Simulation summary

compound; case; functional; remark; result
free-standing (011) slab of antipolar orthorhombic (Pbca) ZrO2 with 3 cation layers; indexed on a 10.1 × 5.3 × 5.1 Å cell, bare; PBEsol on r2SCAN+rVV10 geometries; not checked against measurements; polymorph energy of the bulk from which the slab was cut, measured from the monoclinic (P21/c) bulk 41.0 meV per cation
Pca2_1 HfO2 (001) slab in vacuum (6 cation layers); polar axis c, 1×2 cell, with 1 × (F⁻ added on the positive face and O replaced by F on the negative face) per 52 Å² cell; HSE06 on r2SCAN+rVV10 geometries; not checked against measurements; "polymorph energy of the bulk from which the slab was cut, measured from the monoclinic (P21/c) bulk 72.4 meV per cation; vacuum level difference between the polar faces (positive minus negative) -0.22 eV"
nonpolar o-phase (Pbcn) Hf0.5Zr0.5O2 (010) film with 6 layers of metal ions and vacuum on both sides; indexed on a 4.9 × 5.7 × 5.2 Å cell, Hf and Zr in alternate planes, with 1 H2O taken up on each face per 26 Å² cell; PBEsol on r2SCAN+rVV10 geometries; not checked against measurements; polymorph energy of the bulk from which the slab was cut, measured from the monoclinic (P21/c) bulk 146.2 meV per cation